DFT results

[SOGGA] AgAu5Sn2 intermetallic (space group I4/mmm, No. 139): electronic density of states near the Fermi level (within about 0.2 eV) = 0.348 states/eV per atom
[DFT (LDA)] BaPtCu (space group P-6m2): electronic density of states near the Fermi level (within about 0.2 eV) = 0.393 states/eV per atom, mean carrier speed at the Fermi energy = 5.869 10⁵ m/s